Relaxed structures from a DFT study of the reaction AsH3(g) + Cl* → AsH2* + HCl(g) (exchange with a surface group; the molecule's H atom bonds to the surface group's Cl atom, and the rest of the molecule stays on the surface) at a surface In atom on otherwise clean InSb(110)

They can include metastable forms and reference structures, such as a clean host or a free molecule. Learned potentials proposed many of the starting structures, and made any amorphous part.

A slab (ClH13In30Sb30), relaxed in r2SCAN+rVV10 with the first 24 atoms held:
74
Lattice="13.8336 0 0 0 13.0424 0 0 0 30" pbc="T T F"
H 0 1.01 6
H 4.611 1.01 6
H 9.222 1.01 6
H 2.306 3.898 6.024
H 6.917 3.898 6.024
H 11.528 3.898 6.024
H 0 7.532 6
H 4.611 7.532 6
H 9.222 7.532 6
H 2.306 10.419 6.024
H 6.917 10.419 6.024
H 11.528 10.419 6.024
In 0 0 7.429
In 4.611 0 7.429
In 9.222 0 7.429
Sb 2.306 4.891 7.429
Sb 6.917 4.891 7.429
Sb 11.528 4.891 7.429
In 0 6.521 7.429
In 4.611 6.521 7.429
In 9.222 6.521 7.429
Sb 2.306 11.412 7.429
Sb 6.917 11.412 7.429
Sb 11.528 11.412 7.429
Sb 9.223 1.541 9.749
In 2.306 3.148 9.66
In 6.913 3.161 9.682
In 11.534 3.161 9.682
In 2.314 9.693 9.693
In 6.917 9.684 9.683
In 11.524 9.685 9.683
Sb 0.001 1.521 9.767
Sb 4.613 1.522 9.768
Sb 9.222 8.048 9.764
Sb 0.005 8.062 9.754
Sb 4.613 8.054 9.757
Sb 2.312 4.767 11.98
Sb 6.919 4.751 12.032
Sb 11.527 4.759 12.03
In 4.627 6.395 12.021
In 9.22 6.399 12.039
In 13.83 6.395 12.011
Sb 6.937 11.286 12.024
Sb 11.514 11.294 12.02
In 0.004 12.91 12.041
In 4.62 12.91 12.043
In 9.223 12.951 12.027
Sb 2.312 11.265 12.062
Sb 4.654 1.521 14.343
Sb 13.825 1.536 14.331
Sb 9.203 1.565 14.319
In 2.329 3.109 14.277
Sb 4.639 8.033 14.292
Sb 9.211 8.056 14.332
Sb 13.825 8.117 14.262
In 11.52 3.19 14.411
In 6.9 9.723 14.407
In 11.498 9.734 14.403
In 6.911 3.251 14.454
In 2.362 9.697 14.46
In 13.619 6.034 16.079
In 0.026 12.416 16.109
In 4.624 12.402 16.138
In 9.208 12.446 16.095
In 9.205 5.926 16.15
Sb 2.374 4.954 16.443
In 4.924 6.392 16.556
Sb 6.937 11.026 16.935
Sb 11.524 11.071 16.907
Sb 6.95 4.503 16.991
Sb 11.493 4.503 16.959
Sb 2.313 11.032 16.965
H 2.171 3.873 17.745
Cl 4.655 7.903 18.402

A slab (AsClH16In30Sb30), relaxed in r2SCAN+rVV10 with the first 24 atoms held:
78
Lattice="13.8336 0 0 0 13.0424 0 0 0 30" pbc="T T F"
H 0 1.01 6
H 4.611 1.01 6
H 9.222 1.01 6
H 2.306 3.898 6.024
H 6.917 3.898 6.024
H 11.528 3.898 6.024
H 0 7.532 6
H 4.611 7.532 6
H 9.222 7.532 6
H 2.306 10.419 6.024
H 6.917 10.419 6.024
H 11.528 10.419 6.024
In 0 0 7.429
In 4.611 0 7.429
In 9.222 0 7.429
Sb 2.306 4.891 7.429
Sb 6.917 4.891 7.429
Sb 11.528 4.891 7.429
In 0 6.521 7.429
In 4.611 6.521 7.429
In 9.222 6.521 7.429
Sb 2.306 11.412 7.429
Sb 6.917 11.412 7.429
Sb 11.528 11.412 7.429
Sb 9.226 1.542 9.749
In 2.305 3.15 9.662
In 6.913 3.16 9.682
In 11.536 3.165 9.688
In 2.312 9.689 9.691
In 6.921 9.681 9.681
In 11.523 9.684 9.683
Sb 0.002 1.521 9.768
Sb 4.612 1.523 9.766
Sb 9.223 8.046 9.762
Sb 0.004 8.06 9.756
Sb 4.613 8.052 9.761
Sb 2.313 4.768 11.986
Sb 6.92 4.751 12.028
Sb 11.533 4.763 12.037
In 0 6.401 12.02
In 4.629 6.398 12.03
In 9.222 6.394 12.032
Sb 6.937 11.285 12.022
Sb 11.514 11.292 12.024
In 0.001 12.912 12.043
In 4.617 12.902 12.034
In 9.224 12.95 12.026
Sb 2.308 11.262 12.059
Sb 4.659 1.514 14.331
Sb 13.814 1.55 14.329
Sb 9.217 1.58 14.309
In 2.333 3.1 14.278
Sb 4.642 8.03 14.313
Sb 9.206 8.032 14.317
Sb 13.821 8.12 14.277
In 6.913 3.245 14.445
In 11.519 3.226 14.442
In 6.916 9.711 14.397
In 11.478 9.724 14.403
In 2.36 9.694 14.459
In 13.612 6.039 16.102
In 0.04 12.428 16.101
In 4.621 12.403 16.128
In 9.212 12.465 16.083
In 9.189 6.066 16.331
Sb 2.368 4.95 16.446
In 4.936 6.352 16.555
Sb 6.946 11.041 16.918
Sb 11.528 11.095 16.895
Sb 6.957 4.464 16.975
Sb 11.48 4.527 16.986
Sb 2.317 11.034 16.967
H 2.177 3.87 17.752
Cl 4.761 7.867 18.436
As 8.863 7.726 18.623
H 7.45 8.128 18.946
H 9.557 9.035 18.895
H 9.194 7.044 19.924

A slab (AsClH16In30Sb30), relaxed in r2SCAN+rVV10 with the first 24 atoms held:
78
Lattice="13.8336 0 0 0 13.0424 0 0 0 30" pbc="T T F"
H 0 1.01 6
H 4.611 1.01 6
H 9.222 1.01 6
H 2.306 3.898 6.024
H 6.917 3.898 6.024
H 11.528 3.898 6.024
H 0 7.532 6
H 4.611 7.532 6
H 9.222 7.532 6
H 2.306 10.419 6.024
H 6.917 10.419 6.024
H 11.528 10.419 6.024
In 0 0 7.429
In 4.611 0 7.429
In 9.222 0 7.429
Sb 2.306 4.891 7.429
Sb 6.917 4.891 7.429
Sb 11.528 4.891 7.429
In 0 6.521 7.429
In 4.611 6.521 7.429
In 9.222 6.521 7.429
Sb 2.306 11.412 7.429
Sb 6.917 11.412 7.429
Sb 11.528 11.412 7.429
In 2.303 3.149 9.663
In 6.911 3.16 9.681
In 11.533 3.165 9.69
In 2.31 9.688 9.689
In 6.921 9.686 9.685
In 11.521 9.685 9.682
Sb 4.61 1.521 9.766
Sb 9.223 1.541 9.75
Sb 13.832 1.519 9.77
Sb 9.222 8.047 9.765
Sb 0 8.063 9.752
Sb 4.613 8.055 9.759
Sb 2.305 4.778 11.978
Sb 6.915 4.759 12.02
Sb 11.525 4.768 12.038
In 4.623 6.404 12.027
In 9.215 6.405 12.044
In 13.825 6.406 12.015
Sb 6.935 11.281 12.032
Sb 11.519 11.284 12.025
In 0.004 12.911 12.049
In 4.612 12.896 12.03
In 9.228 12.94 12.02
Sb 2.305 11.255 12.06
Sb 4.641 1.534 14.306
Sb 13.817 1.548 14.335
Sb 9.218 1.581 14.29
In 2.323 3.13 14.28
Sb 4.639 8.026 14.317
Sb 9.198 8.023 14.348
Sb 13.813 8.112 14.28
In 6.915 3.239 14.422
In 11.522 3.219 14.433
In 6.911 9.713 14.417
In 11.47 9.717 14.406
In 2.353 9.688 14.463
In 13.614 6.03 16.109
In 0.009 12.418 16.103
In 4.578 12.44 16.108
In 9.206 12.478 16.072
In 9.193 6.033 16.35
Sb 2.382 4.97 16.463
In 4.979 6.342 16.549
Sb 6.91 11.104 16.906
Sb 11.5 11.08 16.902
Sb 6.963 4.424 16.959
Sb 11.491 4.501 16.984
Sb 2.3 11.042 16.963
H 2.191 3.865 17.747
Cl 5.021 7.858 18.433
H 8.098 8.967 18.538
As 8.935 7.719 18.643
H 10.13 8.32 19.337
H 8.276 7.116 19.851

A slab (AsClH16In30Sb30), relaxed in r2SCAN+rVV10 with the first 24 atoms held:
78
Lattice="13.8336 0 0 0 13.0424 0 0 0 30" pbc="T T F"
H 0 1.01 6
H 4.611 1.01 6
H 9.222 1.01 6
H 2.306 3.898 6.024
H 6.917 3.898 6.024
H 11.528 3.898 6.024
H 0 7.532 6
H 4.611 7.532 6
H 9.222 7.532 6
H 2.306 10.419 6.024
H 6.917 10.419 6.024
H 11.528 10.419 6.024
In 0 0 7.429
In 4.611 0 7.429
In 9.222 0 7.429
Sb 2.306 4.891 7.429
Sb 6.917 4.891 7.429
Sb 11.528 4.891 7.429
In 0 6.521 7.429
In 4.611 6.521 7.429
In 9.222 6.521 7.429
Sb 2.306 11.412 7.429
Sb 6.917 11.412 7.429
Sb 11.528 11.412 7.429
In 2.302 3.148 9.662
In 6.911 3.161 9.683
In 11.533 3.164 9.688
In 2.306 9.688 9.69
In 6.924 9.688 9.685
In 11.518 9.688 9.685
Sb 4.608 1.522 9.765
Sb 9.223 1.541 9.753
Sb 13.831 1.519 9.768
Sb 9.222 8.048 9.76
Sb 4.614 8.058 9.756
Sb 13.828 8.061 9.756
Sb 2.301 4.781 11.977
Sb 6.929 4.752 12.03
Sb 11.513 4.752 12.043
In 4.63 6.386 12.01
In 9.22 6.412 12.039
In 13.809 6.394 12.014
Sb 6.932 11.291 12.027
Sb 11.512 11.283 12.032
In 4.611 12.91 12.038
In 9.227 12.946 12.028
Sb 2.299 11.27 12.052
In 13.823 12.917 12.051
Sb 9.22 1.546 14.331
Sb 4.653 1.554 14.313
Sb 13.793 1.56 14.333
In 2.312 3.112 14.264
Sb 4.649 8.081 14.263
Sb 13.795 8.115 14.272
In 6.944 3.242 14.447
Sb 9.211 7.975 14.358
In 2.325 9.7 14.447
In 6.978 9.707 14.396
In 11.439 9.709 14.411
In 11.495 3.241 14.467
In 13.508 6.069 16.129
In 4.622 12.435 16.083
In 9.23 12.427 16.117
In 13.793 12.427 16.094
In 4.931 6.205 16.313
Sb 2.309 4.994 16.429
In 9.179 6.199 16.572
Sb 6.912 11.048 16.91
Sb 11.517 11.022 16.939
Sb 2.297 11.093 16.92
Sb 6.966 4.452 16.98
Sb 11.438 4.502 17.016
H 2.263 3.92 17.752
Cl 9.07 7.831 18.384
As 5.026 7.828 18.634
H 4.334 9.152 18.807
H 6.417 8.195 19.066
H 4.553 7.172 19.903

A slab (AsH15In30Sb30), relaxed in r2SCAN+rVV10 with the first 24 atoms held:
76
Lattice="13.8336 0 0 0 13.0424 0 0 0 30" pbc="T T F"
H 0 1.01 6
H 4.611 1.01 6
H 9.222 1.01 6
H 2.306 3.898 6.024
H 6.917 3.898 6.024
H 11.528 3.898 6.024
H 0 7.532 6
H 4.611 7.532 6
H 9.222 7.532 6
H 2.306 10.419 6.024
H 6.917 10.419 6.024
H 11.528 10.419 6.024
In 0 0 7.429
In 4.611 0 7.429
In 9.222 0 7.429
Sb 2.306 4.891 7.429
Sb 6.917 4.891 7.429
Sb 11.528 4.891 7.429
In 0 6.521 7.429
In 4.611 6.521 7.429
In 9.222 6.521 7.429
Sb 2.306 11.412 7.429
Sb 6.917 11.412 7.429
Sb 11.528 11.412 7.429
In 2.306 3.149 9.661
In 6.913 3.162 9.682
In 11.53 3.162 9.685
In 2.316 9.688 9.688
In 6.912 9.683 9.681
In 11.523 9.685 9.681
Sb 0 1.522 9.766
Sb 4.612 1.522 9.766
Sb 9.221 1.536 9.754
Sb 4.612 8.046 9.77
Sb 0.003 8.064 9.752
Sb 9.22 8.053 9.761
Sb 2.311 4.779 11.974
Sb 6.918 4.765 12.02
Sb 11.522 4.77 12.028
In 9.216 6.413 12.041
In 13.828 6.404 12.013
Sb 6.928 11.27 12.032
Sb 11.514 11.285 12.023
In 0.004 12.901 12.034
In 4.618 12.903 12.035
In 9.217 12.933 12.025
In 4.624 6.411 12.059
Sb 2.313 11.257 12.057
Sb 4.649 1.536 14.319
Sb 13.818 1.55 14.308
Sb 9.195 1.568 14.299
In 2.325 3.124 14.267
Sb 9.202 8.053 14.346
Sb 13.829 8.115 14.274
In 11.51 3.193 14.401
In 6.907 3.26 14.432
Sb 4.633 7.982 14.389
In 6.876 9.701 14.415
In 11.495 9.724 14.407
In 2.376 9.686 14.455
In 9.192 5.901 16.147
In 13.625 6.013 16.078
In 4.614 12.43 16.116
In 13.822 12.438 16.085
In 9.213 12.459 16.079
Sb 2.383 4.946 16.448
In 4.911 6.434 16.76
Sb 2.29 11.082 16.933
Sb 6.928 11.065 16.918
Sb 11.513 11.074 16.909
Sb 6.939 4.48 16.968
Sb 11.491 4.493 16.952
H 2.138 3.846 17.729
H 3.822 8.837 18.339
H 5.913 8.45 18.794
As 4.597 7.723 19.029
